Computed values

tetragonal TiPtNiZn (I-4m2) by SevenNet-0 (machine-learned potential) (remark: doubtful: it relaxed to a cell whose proportions differ from the given one's by over 8%) => bulk elastic modulus 161 GPa